crystal & case & functional & remark & formation energy referenced to gas-phase CH$_{4}$, H$_{2}$O and H$_{2}$ [eV] \\
\hline
CHOH adsorbed on Ru(0001) with a precoverage of 9.8 CO nm⁻² & slab cell with a surface area of 1.02 nm² & RPBE//rev-vdW-DF2 & the same calculation in rev-vdW-DF2 missed its lab check on clean surfaces & 2.15 \\